Calculated properties

Sc6Mg2N (space group Fm-3m) / DFT-r2SCAN / 3d orbital population per Sc atom (occupied states) 1.9 / centroid of the occupied Sc 3d PDOS (EF = 0) -1.10 eV / 2p orbital population per N atom (occupied states) 4.3 / centroid of the occupied N 2p PDOS (EF = 0) -4.69 eV
Mg3Ag4 (space group I4/mmm) / DFT-r2SCAN / shortest Mg–Ag bond length 2.83 Å
AlSnO3 (space group P-31m) / DFT-r2SCAN / cell volume per atom 14 Å³ per atom
Rb2Ti4H3F21 (space group P-1) / DFT-r2SCAN / 4p orbital population per Rb atom (occupied states) 6.0 / centroid of the occupied Rb 4p PDOS (E_VBM = 0) -5.79 eV / 3d orbital population per Ti atom (occupied states) 1.7 / centroid of the occupied Ti 3d PDOS (E_VBM = 0) -2.56 eV / 1s orbital population per H atom (occupied states) 0.2 / centroid of the occupied H 1s PDOS (E_VBM = 0) -4.59 eV
HfZr2Ni2Pd2As4 (space group Pm) / DFT-r2SCAN / mean atoms-in-molecules (AIM) basin volume for Hf 13.6 Å3 / mean atoms-in-molecules (AIM) basin volume for Zr 13.9 Å3 / mean atoms-in-molecules (AIM) basin volume for Ni 12.8 Å3 / mean atoms-in-molecules (AIM) basin volume for Pd 18.6 Å3 / mean atoms-in-molecules (AIM) basin volume for As 21.0 Å3
Y6Bi2AsTe3 (space group C2/m) / r²SCAN+rVV10 / unscreened free-electron (Drude) plasma energy 2.73 eV / smallest principal Drude plasma energy ħω_p 2.35 eV / lowest plasmon energy 15.59 eV / solar-weighted absorptance of an optically thick sample 61 % / visible transmittance T_vis at a film thickness of 10 nm 50 % / width of the photon-energy range with hyperbolic dispersion 0.00 eV
RbAm2Cl6 (space group P-31m) / r²SCAN+rVV10 / magnetic moment 1.4 μ_B/atom
platinum trifluoride (PtF3) (space group R-3) / DFT-r2SCAN / dE_g/dP 7.2 meV/GPa / computed V(dE_g/dV) -0.30 eV / computed dE_g^dir/d ln V 0.51 eV / slope of ln(magnetic moment) vs. ln(volume) 0.00 / bulk modulus under hydrostatic loading 41.8 GPa
CaIrSn2 (space group Cmcm) / DFT-r2SCAN / 44 component of the elastic stiffness tensor in Voigt notation 46.7 GPa / 55 component of the elastic stiffness tensor in Voigt notation 76.6 GPa / 66 component of the elastic stiffness tensor in Voigt notation 40.4 GPa
RbLaTeBr2 (space group Cmcm) / r²SCAN+rVV10 / electron DOS mass mde 1.2 m0 / effective DOS Nc (T = 300 K) 3.2e+19 cm^-3 / spacing of the two lowest CBs 1.55 eV / effective hole mass 12 m0 / DOS effective mass m*_DOS (holes) 19 m0 / hole effective density of states (Nv) at 300 K 2.1e+21 cm^-3
LaY2Mg6 (space group P6/mmm) / DFT-r2SCAN / unscreened free-electron (Drude) plasma energy 3.73 eV / smallest principal Drude plasma energy ħω_p 3.09 eV / lowest plasmon energy 11.51 eV / −ε′/ε″ (633 nm) 0.62 / solar-weighted absorptance of an optically thick sample 34 % / visible transmittance T_vis at a film thickness of 10 nm 30 %
Ca2Pd3Sn2 (space group C2/m) / DFT-r2SCAN / shortest Pd–Sn bond length 2.67 Å / shortest Ca–Pd bond length 3.07 Å